Simulation summary

| Formula | Space group | Case | experimental value | Functional | Remark | Result |
|---|---|---|---|---|---|---|
| ordered GaSe0.75S0.25 | - | two-dimensional (2D) nanosheet | - | GLLB-SC | doubtful | harmonic mean of the directional hole effective masses 2.715 m_e |
| AlBAs2 | P3m1 | lattice parameters set to GaBAs2 values | - | PBE | - | mean NN distance 2.218 Å; Al-site bond length averaged over the 4 nearest neighbours 2.391 Å |
| VB | Fm-3m | - | - | PBEsol | - | bulk modulus 249 GPa |
| InAlO3 | R3c | - | - | PBE | doubtful: it includes the strain energy of another functional's geometry | E_f -2.2 eV per atom |
| Bi2RuAlO6 | C2/m | - | - | HSE06 | - | net magnetic moment μ 0.1 μ_B/atom |
| TiSiC2 | P63mc | - | - | PBEsol | - | harmonic mean of the directional hole effective masses 0.741 m_e |
| ordered Mg0.6Cd0.4O | I4/mmm | +1.2% biaxial strain parallel to (100) | - | PBE | - | conduction-band effective mass 0.23 m_e |
| Lu2ZnS4 | Fd-3m | - | - | MACE-MPA-0 (machine-learned potential) | - | cell volume per atom 23 Å3/atom |
| L12 Pd3Fe | Pm-3m | - | ordered moment = 2.72 μB (Cu3Au type, for Fe, ordered state) | PBEsol | - | electronic density of states near the Fermi level (within about 0.2 eV) 0.856 states/eV per atom; average band velocity magnitude at E_F 3.036 10⁵ m/s; spin polarization near the Fermi level -44.11 %; max. atomic spin moment m_s 3.234 μ_B |
| PtCd2Zn | P4/mmm | +2% uniaxial strain along [001] | - | SevenNet-l3i5 (machine-learned potential) | - | cell volume per atom 18 Å3/atom |
| HfSi3O8 | R3m | - | - | MACE-MPA-0 (machine-learned potential) | - | E_f -3.0 eV per atom |
| TaGaB4 | Pmmm | - | - | PBE | - | density of states at the Fermi level 0.218 states/eV per atom; VRH shear modulus G 118.8 GPa; Hill Young's modulus E_H 301.6 GPa |
| Cs3TaO8 | I-42m | - | - | LDA | - | cell volume per atom 17 Å3/atom |
| ordered Hf0.25Zr0.5Ti0.25O2 | I-4 | uniaxially strained by +2% along [001] | - | PET-OMat-S (machine-learned potential) | - | energy relative to the unstrained structure 3.239 meV per atom; σ (uniaxial, tension positive) 4.412 GPa |
| Y2AlN3 | R3 | - | - | LDA | doubtful: it includes the strain energy of another functional's geometry | E_f -1.9 eV per atom |
| Ca5Bi3 | P63/mcm | - | - | PET-OMAD-S (machine-learned potential) | - | bulk modulus 34 GPa |